{"compound": "otherwise clean Si(001)-(2×1) surface whose top layer is Ge", "system": "reaction SnH2* → SnH* + H* (decomposition of an adsorbed fragment; the group's H moves to a surface Ge atom that is two bonds from its site) bridging the two atoms of one dimer (Ge and Ge), computational cell spanning 2.36 nm^2", "method": "r²SCAN+rVV10", "saddle-point distance R(H···Ge) of the bond formed in the reaction [angstrom]": 2.03, "TS bond length of the scissile Sn-H bond [angstrom]": 1.88}